{"compound": "aluminum substituting for indium together with added fluorine near the amorphous HfO2/amorphous In2O3 interface", "system": "z = 6.7 Å into amorphous In2O3, with z = 0 at interface 1", "method": "hybrid DFT (HSE06)", "remark": "one site in one model; shallow levels aren't counted; includes a wider rearrangement of the stack; a charge that is stable in HSE06 wasn't tried in r2SCAN", "thermodynamically stable charge state with EF at the valence band maximum of amorphous In2O3 [e]": 2, "stable charge state at the CBM of amorphous In2O3 [e]": -1}